Crystal  Case  Theory  Remark  Result
stepped Si(001)-2x1:H surface, SB steps, rebonded edge structure  reaction H* + H* → H2(g) (recombinative desorption) at the two atoms of the upper terrace's last dimer (Si-H and Ge-H), slab model with a 4.73 nm² lateral cell  r2SCAN+rVV10  -  transition-state interatomic distance of the H–H bond made in the reaction 0.97 Å; TS bond length of the Si–H bond that is cleaved 1.68 Å; TS bond length of the Ge–H bond that is cleaved 2.12 Å; lower-bound estimate of the transition structure's imaginary frequency 756 cm-1
InN (10$\bar{1}$0) surface, otherwise clean  reaction OH* + H* → O* + H2(g) (elimination from an adsorbed fragment; the group's H leaves with the other site's H) at two bonded surface atoms (In-OH and N-H), slab model with a 1.61 nm² lateral cell  r2SCAN+rVV10  the surface rearranged as it relaxed  transition-state interatomic distance of the H–H bond made in the reaction 0.86 Å; TS bond length of the O–H bond that is cleaved 1.47 Å; TS bond length of the N–H bond that is cleaved 2.13 Å; lower-bound estimate of the transition structure's imaginary frequency 653 cm-1
InP (110) surface, otherwise clean  reaction H* + H* → H2(g) (recombinative desorption) at two bonded surface atoms (In-H and P-H), slab model with a 1.47 nm² lateral cell  r2SCAN+rVV10  -  transition-state interatomic distance of the H–H bond made in the reaction 1.14 Å; TS bond length of the In–H bond that is cleaved 1.88 Å; TS bond length of the P–H bond that is cleaved 1.71 Å; lower-bound estimate of the transition structure's imaginary frequency 1256 cm-1